Relaxed structures from a DFT study of interstitial O near the interface of Al2O3 on Al0.25Ga0.75N(0001)

They can include metastable forms and reference structures, such as a clean host or a free molecule. Learned potentials proposed many of the starting structures, and made any amorphous part.

A periodic cell (Al71Ga56H4N75O80), relaxed in r2SCAN:
286
Lattice="11.4785 0 0 -0.4415 11.47 0 -0.3357 -0.4538 23.5157" pbc="T T T"
N 5.574 3.175 0.025
N 0.779 10.079 0.029
N 8.716 2.393 0.148
N 2.525 3.996 0.113
N 10.943 4.789 0.11
N 7.838 5.491 0.061
N 0.343 1.675 0.182
N 4.708 6.279 0.199
N 6.914 8.588 0.182
N 3.951 9.311 0.229
N 6.535 0.154 0.302
N 1.728 7.073 0.266
N 10.03 7.839 0.32
N 9.107 10.916 0.327
Al 5.176 1.451 0.704
Ga 2.169 2.172 0.699
Ga 10.469 3.001 0.747
Ga 7.344 3.716 0.683
Ga 2.552 10.598 0.703
Ga 4.316 4.453 0.765
Ga 1.215 5.247 0.801
Ga 9.565 5.995 0.804
Ga 6.534 6.759 0.777
Al 3.48 7.563 0.833
Ga 0.347 8.345 0.838
Ga 10.952 11.332 0.798
Al 8.276 0.714 0.879
Ga 8.658 9.088 0.897
Al 5.655 9.831 0.854
N 5.182 1.393 2.642
N 2.53 10.634 2.624
N 2.134 2.164 2.67
N 10.509 2.965 2.704
N 7.397 3.728 2.68
N 4.309 4.478 2.727
N 6.515 6.798 2.734
N 3.387 7.54 2.72
N 5.642 9.892 2.748
N 10.942 11.367 2.747
N 8.23 0.68 2.762
N 1.23 5.296 2.752
N 9.606 6.01 2.758
N 0.379 8.296 2.779
N 8.712 9.09 2.815
Al 6.485 0.186 3.337
Al 3.447 0.93 3.258
Ga 0.366 1.694 3.343
Ga 8.727 2.475 3.349
Ga 5.638 3.192 3.324
Ga 2.543 3.966 3.35
Ga 4.745 6.274 3.344
Ga 3.842 9.354 3.327
Ga 10.945 4.744 3.376
Ga 7.827 5.504 3.352
Al 1.67 7.038 3.365
Ga 10.058 7.804 3.372
Ga 6.937 8.582 3.404
Ga 0.811 10.105 3.372
Ga 9.157 10.89 3.388
O 3.377 0.181 4.905
N 6.498 0.199 5.248
N 3.571 1.606 5.215
N 0.329 1.728 5.316
N 8.791 2.48 5.314
N 5.739 3.321 5.279
N 2.527 4.101 5.303
N 10.919 4.709 5.344
N 7.831 5.583 5.308
N 4.816 6.302 5.304
N 1.642 7.056 5.27
N 10.006 7.835 5.327
N 3.849 9.261 5.294
N 0.764 10.064 5.337
N 9.172 10.849 5.346
N 6.979 8.582 5.359
Ga 8.286 0.683 5.924
Al 10.503 2.96 5.948
Ga 7.472 3.789 5.926
Ga 4.337 4.52 5.891
Ga 9.605 6.035 5.923
Al 6.535 6.821 5.907
Ga 3.434 7.502 5.918
Ga 0.295 8.296 5.94
Al 8.724 9.096 5.928
Ga 5.604 9.873 5.91
Ga -0.082 -0.081 5.961
Ga 5.321 1.575 5.954
Ga 2.028 2.369 6.001
Ga 1.194 5.307 5.961
Al 2.487 10.34 5.974
N 4.274 4.499 7.84
N 6.536 6.815 7.8
N 8.754 9.104 7.828
N 2.566 10.598 7.821
N -0.054 -0.043 7.923
N 8.289 0.712 7.887
N 5.188 1.462 7.884
N 10.5 2.91 7.864
N 7.454 3.715 7.884
N 1.246 5.239 7.941
N 9.622 6.02 7.869
N 3.429 7.617 7.878
N 0.343 8.318 7.895
N 5.581 9.883 7.865
N 2.043 2.256 7.96
Ga 4.764 6.302 8.425
Ga 6.963 8.626 8.441
Ga 6.513 0.192 8.517
Ga 3.401 0.94 8.481
Al 8.753 2.455 8.472
Ga 5.643 3.26 8.462
Al 2.576 3.994 8.503
Ga 10.906 4.726 8.516
Ga 7.846 5.537 8.479
Ga 1.675 7.06 8.524
Ga 10.053 7.799 8.518
Al 3.866 9.371 8.484
Ga 9.195 10.889 8.502
Al 0.323 1.696 8.561
Ga 0.793 10.097 8.552
N 4.771 6.286 10.344
N 8.78 2.47 10.357
N 5.61 3.282 10.393
N 2.659 3.993 10.408
N 7.816 5.545 10.427
N 6.939 8.704 10.378
N 3.857 9.418 10.375
N 9.216 10.887 10.45
N 6.466 0.208 10.477
N 3.37 0.895 10.462
N 0.302 1.685 10.506
N 10.876 4.7 10.489
N 1.693 7.037 10.496
N 10.062 7.765 10.464
N 0.851 10.051 10.509
Ga 7.413 3.723 10.929
Ga 1.235 5.207 10.903
Ga 5.125 1.519 11.027
Al 4.388 4.571 11.002
Ga 6.506 6.872 10.966
Ga 3.496 7.602 10.985
Ga 8.747 9.113 11.008
Al 5.599 9.911 11
Ga 8.284 0.688 11.075
Ga 2.089 2.233 11.065
Al 10.459 2.934 11.058
Al 2.556 10.609 11.111
Ga -0.062 -0.178 11.195
Ga 9.543 6.015 11.185
Ga 0.339 8.263 11.158
H 8.325 0.688 12.608
O 1.167 4.993 12.73
O 6.601 7.346 12.732
O 5.339 9.907 12.738
O 4.734 2.027 12.848
O 7.342 3.367 12.76
O 4.749 4.771 12.759
O 3.874 7.481 12.786
O 9.067 8.962 12.83
O 10.41 2.977 12.881
O 2.593 10.792 12.906
O 1.873 2.424 12.988
O 9.005 6.108 13.014
O -0.245 10.726 12.994
O 0.234 7.877 13.056
Al 5.693 3.389 13.632
Al 8.159 7.647 13.565
Al 0.518 3.564 13.675
Al 5.324 8.293 13.705
Al 8.764 2.849 13.758
Al 3.99 6.035 13.811
Al 0.837 6.375 13.793
Al 4.168 10.736 13.837
Al 3.32 2.168 13.989
Al 10.574 9.191 13.958
Al 1.141 11.16 14.19
O 8.689 1.279 14.629
O -0.363 5.35 14.601
O 2.407 6.173 14.66
O 5.545 0.404 14.82
O 4.145 3.541 14.844
Al 9.335 5.701 14.802
O 6.967 8.562 14.762
O 5.105 6.775 14.924
O 4.241 9.306 14.87
O 3.097 0.691 14.997
O 9.604 7.601 14.99
O 0.438 0.807 15.058
O 6.687 2.912 15.091
O 9.031 3.949 15.062
O 0.751 9.653 15.124
O 9.476 10.193 15.125
Al 10.167 0.446 15.263
Al 7.045 1.087 15.444
O 0.869 3.356 15.406
O 7.525 5.85 15.524
Al 8.002 9.546 15.854
Al 6.513 7.233 16.017
Al 7.498 4.138 16.186
Al -0.114 4.742 16.335
Al 4.51 0.758 16.36
Al 2.354 6.355 16.429
O 7.265 11.014 16.417
Al 0.555 1.929 16.556
Al 4.348 3.867 16.587
Al 4.03 9.031 16.561
O 2.514 8.104 16.737
O 10.31 1.28 16.785
O 9.746 5.692 16.82
Al 0.989 9.119 16.776
O 0.735 6.149 16.878
Al 9.651 7.474 16.911
O 6.147 1.344 17.044
O 7.988 8.167 16.984
O 3.811 2.271 17.131
O 5.929 4.425 17.228
O 5.311 7.948 17.224
O 3.265 5.117 17.29
O 10.806 8.782 17.301
O 3.95 10.663 17.298
O -0.208 3.41 17.55
O 8.486 3.703 17.669
Al 7.158 0.295 17.941
O 1.508 1.32 17.99
Al 9.609 2.386 17.955
O 1.569 9.81 18.362
Al 9.075 5.249 18.558
O 8.482 1.114 18.657
Al 3.27 2.237 18.816
O 9.722 7.123 18.865
Al 5.066 7.578 18.945
Al 10.264 9.203 18.978
Al 1.514 -0.084 19.099
Al 5.887 4.545 19.053
O 5.895 10.707 19.09
O 2.101 3.591 19.206
Al 2.921 5.221 19.242
O 8.669 10.024 19.195
Al 4.08 10.57 19.215
O -0.639 10.918 19.181
Al 0.274 3.364 19.335
O 4.645 5.915 19.299
O 3.741 8.728 19.259
O 1.682 6.561 19.354
O 3.397 0.527 19.468
O 10.557 2.059 19.482
O 4.787 3.187 19.523
O 10.639 4.844 19.491
Al 1.944 8.365 19.518
Al 9.841 0.389 19.563
O 7.525 5.125 19.571
Al -0.184 6.573 19.692
Al 7.1 9.602 19.719
O 6.498 8.006 19.799
O 0.117 8.429 19.948
O 1.576 -0.348 21.01
O 6.705 1.982 21.211
O 0.539 3.526 21.215
O 3.035 5.038 21.169
O 3.98 10.525 21.181
O 9.285 0.52 21.289
O 2.044 8.584 21.335
O 3.395 2.204 21.416
Al 5.22 2.845 21.414
O 5.787 4.669 21.411
Al 3.177 0.374 21.537
O 8.924 3.76 21.466
Al 7.582 5.04 21.51
O 10.81 6.285 21.455
O 7.219 9.673 21.492
O 8.008 6.835 21.6
O 4.82 7.544 21.581
O 9.996 9.188 21.596
Al 0.46 9.51 21.607
Al 2.231 3.554 21.748
Al 10.582 4.46 21.711
Al 8.323 2.03 21.766
Al 4.463 5.802 21.848
Al 6.617 7.985 21.75
Al 3.67 8.91 21.885
Al 9.616 7.454 22.009
Al 8.732 10.388 22.024
H -0.011 1.196 22.675
H 6.237 -0.328 22.793
H 1.356 6.639 22.76
N 3.152 0.426 23.511

A periodic cell (Al71Ga56H4N75O80), relaxed in r2SCAN:
286
Lattice="11.4785 0 0 -0.4415 11.47 0 -0.3357 -0.4538 23.5157" pbc="T T T"
N 2.513 4.003 0.13
N 10.938 4.795 0.119
N 7.84 5.506 0.054
N 0.788 10.098 0.057
N 0.339 1.691 0.213
N 8.701 2.394 0.153
N 4.703 6.326 0.189
N 6.921 8.6 0.182
N 1.731 7.088 0.284
N 10.037 7.848 0.328
N 3.946 9.352 0.26
N 9.097 10.927 0.338
N 6.503 0.183 0.354
Al 5.135 1.524 0.624
Ga 2.169 2.182 0.747
Ga 7.334 3.731 0.663
Ga 2.554 10.644 0.743
Ga 10.451 3.008 0.758
Ga 4.3 4.508 0.752
Ga 1.206 5.261 0.811
Ga 9.564 6.005 0.808
Ga 6.534 6.769 0.772
Ga 0.349 8.359 0.85
Ga 10.944 11.344 0.807
Al 8.26 0.719 0.905
Al 3.48 7.601 0.851
Ga 8.663 9.093 0.906
Al 5.668 9.835 0.879
N 4.891 1.847 2.441
N 2.074 2.179 2.741
N 10.471 2.969 2.715
N 7.407 3.736 2.666
N 4.251 4.63 2.708
N 6.529 6.761 2.731
N 3.383 7.621 2.74
N 2.525 10.685 2.707
N 8.263 0.646 2.787
N 1.219 5.315 2.765
N 9.615 6.014 2.764
N 0.391 8.307 2.793
N 8.74 9.073 2.827
N 5.717 9.785 2.757
N 10.95 11.367 2.753
Al 3.391 0.942 3.325
Ga 5.612 3.388 3.273
Ga 2.534 3.987 3.329
Ga 0.313 1.702 3.364
Ga 8.697 2.457 3.369
Ga 10.938 4.74 3.382
Ga 7.848 5.491 3.357
Ga 4.732 6.362 3.358
Al 1.684 7.056 3.373
Ga 10.082 7.794 3.388
Ga 6.989 8.499 3.42
Ga 3.884 9.426 3.351
Ga 0.806 10.108 3.389
Ga 9.202 10.864 3.41
Al 6.692 -0.061 3.527
N 5.205 0.915 3.606
N 5.657 3.281 5.237
O 3.185 0.849 5.311
N 0.279 1.707 5.331
N 8.777 2.45 5.33
N 2.548 3.958 5.295
N 10.933 4.69 5.348
N 7.83 5.524 5.315
N 4.795 6.331 5.32
N 1.675 7.029 5.276
N 10.05 7.815 5.342
N 3.854 9.418 5.314
N 0.835 10.101 5.343
N 6.707 0.006 5.413
N 7.022 8.5 5.374
N 9.229 10.798 5.364
Ga 5.336 1.401 5.624
Ga 7.425 3.725 5.923
Ga 4.319 4.515 5.893
Ga 9.614 6.011 5.931
Al 6.545 6.768 5.925
Ga 3.431 7.591 5.922
Ga 0.351 8.307 5.946
Al 8.754 9.056 5.95
Ga -0.064 -0.109 5.982
Ga 8.389 0.642 6.007
Ga 2.001 2.246 5.992
Al 10.485 2.953 5.962
Ga 1.224 5.254 5.95
Ga 5.666 9.772 5.994
Al 2.528 10.593 5.955
N 5.163 1.418 7.703
N 4.272 4.485 7.83
N 6.544 6.78 7.811
N 8.765 9.079 7.847
N 2.573 10.592 7.834
N -0.042 -0.067 7.939
N 8.325 0.69 7.944
N 2.057 2.221 7.934
N 10.505 2.893 7.874
N 7.448 3.677 7.875
N 1.257 5.215 7.928
N 9.624 5.995 7.875
N 3.436 7.611 7.876
N 0.356 8.303 7.897
N 5.59 9.823 7.921
Ga 5.625 3.191 8.392
Ga 4.766 6.285 8.421
Ga 6.497 0.182 8.451
Ga 3.43 0.918 8.473
Al 8.76 2.437 8.491
Al 2.581 3.966 8.488
Ga 10.915 4.707 8.517
Ga 7.846 5.499 8.481
Ga 1.685 7.04 8.516
Ga 10.068 7.774 8.523
Ga 6.982 8.584 8.474
Al 3.858 9.357 8.496
Ga 9.214 10.859 8.537
Al 0.331 1.673 8.565
Ga 0.816 10.08 8.558
N 5.606 3.248 10.345
N 4.775 6.268 10.339
N 6.454 0.196 10.431
N 8.785 2.455 10.37
N 2.659 3.97 10.392
N 7.819 5.519 10.428
N 6.952 8.678 10.4
N 3.853 9.4 10.385
N 3.378 0.882 10.455
N 0.309 1.67 10.507
N 10.885 4.683 10.488
N 1.7 7.016 10.49
N 10.072 7.743 10.469
N 0.858 10.034 10.517
N 9.224 10.867 10.475
Ga 7.402 3.697 10.914
Ga 1.243 5.189 10.9
Ga 5.129 1.501 11.021
Al 4.394 4.545 10.977
Ga 6.51 6.845 10.976
Ga 3.501 7.583 10.986
Ga 8.758 9.091 11.023
Al 5.603 9.899 10.981
Ga 8.27 0.667 11.062
Ga 2.096 2.217 11.064
Al 10.465 2.919 11.062
Al 2.562 10.596 11.116
Ga -0.053 -0.194 11.204
Ga 9.547 5.993 11.187
Ga 0.349 8.244 11.16
H 8.254 0.652 12.597
O 7.338 3.357 12.75
O 4.755 4.755 12.739
O 1.175 4.983 12.728
O 6.609 7.318 12.742
O 5.355 9.894 12.726
O 4.735 2.023 12.842
O 3.886 7.466 12.786
O 9.079 8.946 12.841
O 10.413 2.968 12.883
O 2.607 10.796 12.911
O 1.876 2.417 12.985
O 9.015 6.094 13.017
O -0.234 10.719 13.001
O 0.247 7.869 13.06
Al 5.696 3.383 13.625
Al 8.168 7.631 13.572
Al 0.521 3.557 13.677
Al 5.334 8.278 13.701
Al 8.762 2.848 13.753
Al 4.002 6.016 13.806
Al 0.847 6.365 13.792
Al 4.189 10.723 13.823
Al 3.322 2.169 13.987
Al 10.585 9.185 13.963
Al 1.148 11.164 14.197
O 8.687 1.273 14.615
O -0.355 5.338 14.6
O 2.418 6.163 14.655
O 5.541 0.403 14.812
O 4.149 3.548 14.839
Al 9.345 5.692 14.806
O 6.972 8.554 14.76
O 5.109 6.76 14.927
O 4.256 9.299 14.863
O 3.088 0.706 15.009
O 9.615 7.592 14.992
O 0.435 0.807 15.055
O 6.688 2.912 15.087
O 9.031 3.943 15.061
O 0.758 9.654 15.127
O 9.48 10.19 15.127
Al 10.165 0.445 15.258
Al 7.043 1.084 15.435
O 0.88 3.353 15.407
O 7.534 5.849 15.526
Al 8.004 9.543 15.851
Al 6.516 7.229 16.019
Al 7.499 4.137 16.186
Al -0.1 4.742 16.336
Al 4.504 0.763 16.355
Al 2.366 6.359 16.422
O 7.263 11.011 16.412
Al 0.554 1.93 16.552
Al 4.353 3.872 16.587
Al 4.036 9.036 16.556
O 2.523 8.107 16.73
O 10.306 1.287 16.777
O 9.757 5.69 16.819
Al 0.995 9.114 16.777
O 0.747 6.154 16.871
Al 9.657 7.473 16.908
O 6.146 1.345 17.035
O 7.994 8.166 16.983
O 3.815 2.279 17.134
O 5.932 4.435 17.23
O 5.316 7.955 17.223
O 3.271 5.122 17.293
O 10.811 8.78 17.299
O 3.949 10.668 17.293
O -0.208 3.412 17.55
O 8.488 3.705 17.669
Al 7.156 0.297 17.934
O 1.507 1.326 17.986
Al 9.609 2.387 17.952
O 1.567 9.81 18.363
Al 9.081 5.252 18.554
O 8.482 1.112 18.652
Al 3.262 2.248 18.816
O 9.728 7.127 18.863
Al 5.063 7.597 18.946
Al 10.265 9.207 18.972
Al 1.506 -0.081 19.089
Al 5.887 4.568 19.058
O 5.891 10.716 19.089
O 2.094 3.603 19.201
Al 2.918 5.228 19.243
O 8.67 10.023 19.209
Al 4.075 10.579 19.213
O -0.646 10.925 19.16
Al 0.271 3.369 19.337
O 4.637 5.937 19.304
O 3.737 8.742 19.259
O 1.68 6.572 19.36
O 3.389 0.534 19.463
O 10.554 2.064 19.482
O 4.779 3.212 19.522
O 10.641 4.85 19.494
Al 1.942 8.376 19.532
Al 9.839 0.393 19.564
O 7.532 5.14 19.564
Al -0.185 6.58 19.699
Al 7.096 9.616 19.727
O 6.494 8.019 19.805
O 0.112 8.439 19.96
O 1.559 -0.343 20.998
O 6.698 2.009 21.205
O 0.535 3.531 21.22
O 3.033 5.044 21.176
O 3.971 10.546 21.186
O 9.281 0.531 21.291
O 3.379 2.215 21.4
Al 5.213 2.882 21.404
O 5.79 4.713 21.389
O 2.043 8.599 21.352
Al 3.153 0.388 21.519
O 8.922 3.769 21.47
Al 7.586 5.061 21.502
O 10.809 6.29 21.462
O 7.212 9.692 21.499
O 8.014 6.855 21.599
O 4.813 7.582 21.59
O 10.002 9.204 21.621
Al 0.458 9.523 21.623
Al 10.581 4.465 21.717
Al 8.315 2.038 21.766
Al 2.225 3.56 21.761
Al 4.458 5.835 21.838
Al 6.616 8.002 21.754
Al 3.664 8.943 21.91
Al 9.621 7.466 22.017
Al 8.729 10.402 22.034
H 0.006 1.219 22.706
H 6.208 -0.316 22.843
H 1.366 6.652 22.778
N 3.117 0.444 23.482
N 5.222 2.791 23.477

A periodic cell (Al71Ga56H4N75O80, charge +1, net moment 1 μB), relaxed in r2SCAN:
286
Lattice="11.4785 0 0 -0.4415 11.47 0 -0.3357 -0.4538 23.5157" pbc="T T T"
N 8.703 2.399 0.147
N 2.516 4.003 0.125
N 10.938 4.798 0.11
N 7.843 5.512 0.056
N 0.796 10.101 0.061
N 0.342 1.691 0.21
N 4.706 6.325 0.186
N 6.921 8.605 0.189
N 6.512 0.188 0.345
N 1.732 7.089 0.28
N 10.04 7.85 0.329
N 3.947 9.355 0.265
N 9.102 10.927 0.335
Al 5.155 1.544 0.512
Ga 7.34 3.736 0.639
Ga 2.169 2.185 0.731
Ga 10.455 3.013 0.744
Ga 4.302 4.508 0.729
Ga 2.559 10.647 0.739
Ga 1.206 5.262 0.797
Ga 9.567 6.007 0.799
Ga 6.536 6.771 0.765
Al 3.48 7.598 0.84
Ga 0.352 8.36 0.845
Ga 10.948 11.343 0.799
Al 8.274 0.723 0.892
Ga 8.666 9.094 0.901
Al 5.668 9.838 0.877
N 4.866 1.818 2.355
N 2.069 2.178 2.741
N 10.474 2.97 2.708
N 7.397 3.718 2.661
N 4.262 4.587 2.702
N 6.526 6.754 2.728
N 3.385 7.599 2.735
N 2.532 10.683 2.72
N 8.286 0.647 2.78
N 1.221 5.311 2.758
N 9.612 6.008 2.761
N 0.391 8.303 2.792
N 8.736 9.07 2.825
N 5.71 9.789 2.767
N 10.957 11.364 2.751
Al 3.353 0.944 3.33
N 5.212 0.872 3.31
Ga 5.626 3.386 3.28
Ga 2.523 3.986 3.326
Ga 7.848 5.487 3.349
Ga 3.876 9.395 3.348
Ga 0.306 1.7 3.36
Ga 8.711 2.457 3.364
Ga 10.94 4.739 3.377
Ga 4.734 6.34 3.35
Al 1.679 7.049 3.369
Ga 10.08 7.789 3.383
Ga 6.989 8.491 3.417
Ga 0.803 10.102 3.388
Ga 9.215 10.855 3.404
Al 6.296 11.4 3.505
N 5.627 3.191 5.231
O 3.302 0.866 5.302
N 0.292 1.701 5.328
N 8.777 2.447 5.325
N 2.545 3.955 5.291
N 10.929 4.686 5.343
N 7.812 5.51 5.309
N 4.795 6.306 5.312
N 1.672 7.026 5.272
N 10.044 7.813 5.339
N 3.85 9.404 5.309
N 0.836 10.115 5.343
N 6.625 0.073 5.373
N 7.009 8.513 5.372
N 9.202 10.803 5.361
Ga 5.295 1.396 5.855
Ga 7.419 3.71 5.922
Ga 4.312 4.498 5.896
Ga 9.607 6.005 5.93
Al 6.537 6.769 5.924
Ga 3.429 7.574 5.923
Ga 0.348 8.307 5.946
Ga -0.078 -0.109 5.988
Ga 8.361 0.65 5.999
Ga 2.002 2.253 6
Al 10.488 2.95 5.964
Ga 1.217 5.255 5.954
Al 8.748 9.053 5.951
Ga 5.652 9.785 5.984
Al 2.535 10.58 5.957
N 5.159 1.419 7.799
N 4.274 4.477 7.828
N 6.54 6.781 7.807
N 8.761 9.078 7.844
N 2.574 10.597 7.832
N -0.048 -0.068 7.938
N 8.31 0.687 7.933
N 2.059 2.215 7.934
N 10.501 2.889 7.871
N 7.438 3.672 7.87
N 1.256 5.211 7.926
N 9.62 5.992 7.87
N 3.436 7.61 7.872
N 0.354 8.302 7.891
N 5.59 9.835 7.908
Ga 5.628 3.213 8.439
Ga 4.764 6.285 8.426
Ga 6.509 0.167 8.507
Ga 3.406 0.909 8.518
Al 8.756 2.434 8.493
Al 2.579 3.966 8.496
Ga 10.911 4.706 8.521
Ga 7.844 5.5 8.484
Ga 1.683 7.039 8.519
Ga 10.065 7.772 8.524
Ga 6.979 8.584 8.474
Al 3.858 9.356 8.499
Ga 9.209 10.856 8.539
Al 0.324 1.671 8.572
Ga 0.81 10.076 8.561
N 4.772 6.265 10.339
N 8.783 2.454 10.369
N 5.606 3.252 10.37
N 2.659 3.968 10.396
N 7.817 5.518 10.427
N 6.947 8.678 10.397
N 3.854 9.4 10.384
N 6.457 0.194 10.461
N 3.373 0.88 10.478
N 0.308 1.67 10.508
N 10.883 4.683 10.487
N 1.699 7.017 10.486
N 10.069 7.743 10.465
N 0.856 10.033 10.515
N 9.221 10.867 10.473
Ga 7.407 3.7 10.931
Ga 1.24 5.19 10.904
Ga 5.127 1.502 11.046
Al 4.39 4.548 10.994
Ga 6.507 6.844 10.982
Ga 3.499 7.582 10.991
Ga 8.755 9.089 11.026
Al 5.6 9.893 11
Ga 8.278 0.667 11.081
Ga 2.089 2.22 11.083
Al 10.464 2.92 11.067
Al 2.557 10.589 11.128
Ga -0.055 -0.196 11.209
Ga 9.546 5.995 11.191
Ga 0.345 8.243 11.163
H 8.282 0.654 12.614
O 4.758 4.76 12.747
O 1.178 4.988 12.728
O 6.606 7.324 12.742
O 5.347 9.897 12.736
O 7.339 3.354 12.758
O 3.884 7.466 12.788
O 9.077 8.945 12.84
O 4.732 2.026 12.852
O 10.412 2.972 12.885
O 2.601 10.787 12.917
O 1.872 2.423 12.993
O 9.013 6.094 13.015
O -0.237 10.719 13.001
O 0.246 7.868 13.056
Al 5.696 3.386 13.637
Al 8.165 7.632 13.576
Al 0.515 3.57 13.685
Al 5.331 8.281 13.71
Al 8.764 2.848 13.763
Al 4.001 6.018 13.814
Al 0.85 6.369 13.796
Al 4.18 10.728 13.838
Al 3.317 2.174 13.999
Al 10.582 9.182 13.969
Al 1.147 11.158 14.2
O 8.691 1.274 14.623
O -0.351 5.334 14.597
O 2.417 6.165 14.661
O 5.548 0.404 14.818
O 4.149 3.554 14.843
Al 9.348 5.693 14.806
O 6.972 8.557 14.763
O 5.11 6.764 14.931
O 4.251 9.3 14.87
O 3.096 0.698 15.006
O 9.62 7.592 14.989
O 0.44 0.802 15.065
O 6.691 2.915 15.093
O 9.036 3.945 15.066
O 0.755 9.646 15.124
O 9.478 10.189 15.129
Al 10.168 0.443 15.266
Al 7.048 1.087 15.442
O 0.882 3.354 15.413
O 7.538 5.854 15.521
Al 8.002 9.547 15.855
Al 6.518 7.23 16.022
Al 7.503 4.142 16.188
Al -0.099 4.744 16.34
Al 4.512 0.764 16.358
Al 2.367 6.36 16.427
O 7.266 11.015 16.42
Al 0.555 1.933 16.556
Al 4.355 3.876 16.59
Al 4.037 9.038 16.561
O 2.525 8.107 16.739
O 10.309 1.289 16.784
O 9.759 5.692 16.82
Al 0.997 9.112 16.776
O 0.746 6.157 16.872
Al 9.659 7.475 16.906
O 6.148 1.35 17.041
O 7.997 8.168 16.985
O 3.815 2.28 17.128
O 5.934 4.447 17.227
O 5.32 7.96 17.227
O 3.271 5.123 17.299
O 10.813 8.781 17.298
O 3.952 10.671 17.298
O -0.208 3.417 17.555
O 8.488 3.709 17.673
Al 7.157 0.303 17.94
O 1.515 1.337 17.994
Al 9.608 2.391 17.955
O 1.569 9.812 18.361
Al 9.085 5.256 18.553
O 8.482 1.116 18.659
Al 3.246 2.245 18.801
O 9.733 7.127 18.865
Al 5.066 7.603 18.947
Al 5.888 4.58 19.049
Al 10.268 9.209 18.968
Al 1.505 -0.081 19.085
O 5.894 10.721 19.095
O 2.094 3.606 19.211
Al 2.92 5.232 19.24
O 8.675 10.024 19.224
Al 4.08 10.583 19.21
O -0.645 10.928 19.151
Al 0.272 3.369 19.338
O 4.637 5.945 19.311
O 3.74 8.747 19.268
O 1.681 6.575 19.363
O 3.389 0.536 19.468
O 10.555 2.066 19.486
O 4.777 3.222 19.513
O 10.64 4.85 19.509
Al 1.944 8.379 19.529
Al 9.842 0.395 19.563
O 7.534 5.151 19.56
Al -0.181 6.585 19.699
Al 7.097 9.62 19.73
O 6.495 8.023 19.812
O 0.114 8.445 19.962
O 1.555 -0.341 20.996
O 6.696 2.004 21.201
O 0.535 3.525 21.224
O 3.035 5.047 21.178
O 3.975 10.552 21.191
O 9.287 0.534 21.294
O 3.385 2.217 21.401
Al 5.216 2.894 21.368
O 5.796 4.721 21.381
O 2.045 8.6 21.354
Al 3.151 0.39 21.494
O 8.918 3.773 21.468
Al 7.589 5.069 21.487
O 10.816 6.297 21.465
O 7.211 9.698 21.506
O 8.016 6.861 21.605
O 4.816 7.587 21.601
O 10.009 9.206 21.63
Al 0.46 9.523 21.617
Al 2.226 3.561 21.747
Al 10.58 4.47 21.698
Al 8.317 2.041 21.751
Al 4.462 5.839 21.826
Al 6.618 8.006 21.753
Al 3.666 8.947 21.906
Al 9.625 7.469 22.015
Al 8.734 10.403 22.027
H 0.007 1.218 22.703
H 6.245 -0.341 22.836
H 1.363 6.655 22.774
N 5.232 2.815 23.444
N 3.12 0.448 23.473
